With r²SCAN+rVV10 with HSE06 band edges, we obtain for Se on the In site in InAsSe3 [Cmc21] (remark: further charges may be stable) a zero phonon line (hole capture at charge -1) of 0.66 eV, a relaxation energy (hole capture at charge -1) of 0.23 eV, a mean phonon energy (hole capture at charge -1) of 14 meV, a lower bound on the Huang Rhys factor (hole capture at charge -1) of 16.9, a classical barrier to nonradiative capture (hole capture at charge -1) of 0.20 eV and an emission peak if radiative (hole capture at charge -1) of 0.43 eV.